Simulation summary

Compound & Symmetry & Functional & Result \\
\hline
Mo$_{3}$CrRh$_{4}$ & I4/mmm, #139 & r²SCAN & Fermi-level density of states 0.51 per eV per atom \\
CuInHfS$_{3}$ & Cmcm, #63 & r²SCAN & electric field gradient V$_{zz}$ at Cu 0.34 ×10²¹ V/m²; η of the EFG at Cu 0.80; modulus of the copper nuclear quadrupole coupling e²Qq/h 1.78 MHz; highest NQR transition frequency for Cu 0.984 MHz; electric field gradient V$_{zz}$ at In -2.28 ×10²¹ V/m²; η of the EFG at In 0.23 \\
La2Pt4AuGe3 & P-4m2 & r²SCAN & average QTAIM atomic volume of La 21.0 Å3; average QTAIM atomic volume of Pt 22.6 Å3; average QTAIM atomic volume of Au 20.3 Å3; average QTAIM atomic volume of Ge 15.6 Å3 \\
Ni$_{6}$RuPt$_{5}$ & Immm, #71 & r²SCAN & total magnetic moment per atom 0.74 μB/atom \\